Calculated properties

According to r²SCAN, HfZrBi (Pnma) has a DOS near EF (about ±0.4 eV) of 0.697 states/eV per atom.
According to r2SCAN+SOC, a neutral La-on-Sc antisite in La2Sc2Ge2N (I4/mmm) (35-atom cell) has a DOS near EF (about ±0.4 eV) of 0.594 states/eV per atom.